Computed values

According to DFT-PBEsol, Ru2CuO6 (P42/mnm, No. 136) has an average volume per atom of 10.2 Å^3/atom.
At the BLYP+D3(BJ) level, a (100)-oriented surface of RbNaO (P4/nmm, No. 129) (slab thickness = 4.0 Å) shows an ionisation energy of 1.39 eV.
According to DFT (LDA), a (001)-oriented surface of Ni4InSn6 (I-42m, No. 121) (slab thickness = 14.1 Å) has a density of states within about 0.2 eV of the Fermi energy of 0.488 states/eV per atom.
At the N12 level, InAl3As2Sb2 (Cm, No. 8) shows a heat of formation of -0.10 eV/atom.
At the DFT-HSE06 level, a neutral Rb-on-Cs antisite in CsRb2Ag3As2 (R-3m) (32-atom cell, from the pure elements) (remark: doubtful: it includes the strain energy of another functional's geometry) shows a formation energy of 0.12 eV.
According to DFT-r2SCAN, a film with its surfaces parallel to the (010) planes of Sr2PtI (around 9 Å in thickness, indices relative to the ordered structure's axes, outermost I exchanged for Cl) has a theoretical energy gap of 0.00 eV.
At the PBEsol+SOC level, Gd substituting for Sc (site 1 of 2) in cubic scandium oxide (Ia-3, No. 206) (site fraction 1/16) shows a total magnetization of the cell of 6.954 μ_B, a max. atomic spin moment m_s of 6.712 μ_B and a max. abs. orbital moment on a single atom of 0.019 μ_B.
According to DFT-r2SCAN, Ce substituting for Sr in rock-salt strontium oxide (Fm-3m, No. 225) (site fraction 1/16) (remark: doubtful: the moment doesn't fit the electron count, so bands are partly filled on this k-mesh) has a total magnetization of the cell of 1.777 μ_B and a max. atomic spin moment m_s of 0.911 μ_B.
At the DFT (LDA) level, a neutral Mg-on-Ga antisite in MgRuNiGa (F-43m, No. 216) (32-atom supercell) shows a density of states within about 0.4 eV of the Fermi energy of 0.526 states/eV per atom.
At the r2SCAN+D3(BJ) level, Bi6S11I (Cm, No. 8) (distant pair) shows a pair interaction energy E_int (negative values indicate attraction) of -0.479 eV.
At the PET-MAD-S 1.6 (machine-learned potential) level, Sc4C2SbTe (P-6m2, No. 187) shows a Hill shear modulus of 69.26 GPa, a VRH Young's modulus of 167.3 GPa, a stiffness matrix element C11 of 174.5 GPa, a stiffness matrix element C12 of 56.44 GPa, a stiffness matrix element C13 of 44.17 GPa and a stiffness matrix element C33 of 221.9 GPa.
According to DFT-HSE06, Mo substituting for Ti in TiCu4 (I4/m, No. 87) (site fraction 1/6) has a substitution energy of 2.43 eV.
At the DFT-HSE06 level, a (110)-oriented surface of VMnAl2 (F-43m, No. 216) (slab thickness = 12.4 Å) (remark: doubtful) shows a work function Φ of 4.27 eV.
At the DFT-PBEsol level, CaLa27Zr4 (Pm-3m, No. 221) shows a density of states within about 0.4 eV of the Fermi energy of 1.493 states/eV per atom.
According to HISS, the (11-20) surface of IrCo2 (P-6m2) (5.2 Å film) (remark: not the ground state; doubtful: the run may have ended in a false, metastable or unconverged electronic or spin state) has a spin polarization near the Fermi level of 44.91 % and a max. atomic spin moment m_s of 2.270 μ_B.
At the DFT-HSE06 level, a (100)-oriented surface of SrNbIr (P4/nmm, No. 129) (slab thickness = 11.3 Å) (remark: doubtful: it includes the strain energy of another functional's geometry) shows a specific surface energy of 1.41 J/m².
According to MACE-MPA-0 (machine-learned potential), a (010)-oriented surface of Ag7Cu2 (P-1, No. 2) (slab thickness = 9.6 Å) has a specific surface energy of 0.92 J/m².
At the DFT-PBEsol level, a (110)-oriented surface of In2GeTe (I-42d, No. 122) (slab thickness = 6.8 Å) shows an ionisation energy of 4.65 eV.
At the DFT (LDA) level, a (10-10)-oriented surface of Pb3SnS4 (R-3m, No. 166) (slab thickness = 3.6 Å) shows an E_vac − E_CBM of 4.12 eV.
At the DFT-HSE06 level, Cd substituting for Al in Ga2AlN3 (Cc, No. 9) (site fraction 1/6) (remark: doubtful: the cell isn't fully relaxed) shows a substitution energy of 6.63 eV.
According to DFT-HSE06, Cu substituting for Zn in Mg3ZnO4 (P-43m) (1 in 4) has a total magnetization of the cell of 1 μ_B and a max. atomic spin moment m_s of 0.686 μ_B.
According to OFR2, Sc2Ag2Al (Cmmm, No. 65) has a density of states within about 0.2 eV of the Fermi energy of 0.804 states/eV per atom.
At the PET-OMat-S (machine-learned potential) level, Mn6Fe2Co (Immm, No. 71) shows a Debye temperature from elastic wave velocities of 438.6 K.
At the Stillinger-Weber (force field) level, Cd2Zn3S3Se2 (Imm2, No. 44) shows a compression modulus of 69 GPa.